Calculated properties

| Compound | Symmetry | Case | Functional | Result |
|---|---|---|---|---|
| zinc-blende ZnSe | F-43m | -0.75% biaxial strain in the (110) plane | PBEsol | lowest optical-branch frequency at the BZ center (negative for an imaginary mode) 212.0 1/cm |
| MoWS₄ | - | two-dimensional crystal | PBE | lowest optical-branch frequency at the BZ center (negative for an imaginary mode) 143.4 1/cm |
| orthorhombic SbB₇N₈ | Cmm2, #35 | - | GFN1-xTB (tight binding) | lowest optical-branch frequency at the BZ center (negative for an imaginary mode) -551.4 1/cm |
| orthorhombic Pb₃ZrRu₂O₉ | Cmmm, #65 | - | SevenNet-0 (machine-learned potential) | lowest optical-branch frequency at the BZ center (negative for an imaginary mode) -143.3 1/cm |
| SnSrHf2O6 | Amm2 | - | MACE-MPA-0 (machine-learned potential) | lowest optical-branch frequency at the BZ center (negative for an imaginary mode) -78.83 1/cm |
| B2 MgAu | - | ε_biax = +3% in the (111) plane | PET-OMat-S (machine-learned potential) | lowest optical-branch frequency at the BZ center (negative for an imaginary mode) 152.6 1/cm |
| monoclinic Hf₂TiNbO₈ | P2/m, #10 | - | SevenNet-l3i5 (machine-learned potential) | lowest optical-branch frequency at the BZ center (negative for an imaginary mode) 20.98 1/cm |
| PtRu2GaAl2 | Cmmm | - | PET-OMat-S (machine-learned potential) | lowest optical-branch frequency at the BZ center (negative for an imaginary mode) 95.57 1/cm |
| rhombohedral Ga₂PSb | R3m, #160 | at p = 8 GPa | r2SCAN | lowest optical-branch frequency at the BZ center (negative for an imaginary mode) 49.14 1/cm |
| hcp Au | P63/mmc | +5.4% shear strain between [1-100] and [0001] | r2SCAN | lowest optical-branch frequency at the BZ center (negative for an imaginary mode) 29.69 1/cm |
| rhombohedral Mg₂TiSiO₆ | R3, #146 | at p = 9 GPa | PBE | lowest optical-branch frequency at the BZ center (negative for an imaginary mode) 250.2 1/cm; relative permittivity ε_r (electronic contribution, averaged over directions) 4.028; long-wavelength index of refraction (isotropic average) 2.007; n_e − n_o -0.196 |
| rhombohedral ZnGeN₂ | R3m, #160 | ε_biax = -1.6% in the (0001) plane | PBE | lowest optical-branch frequency at the BZ center (negative for an imaginary mode) 125.8 1/cm |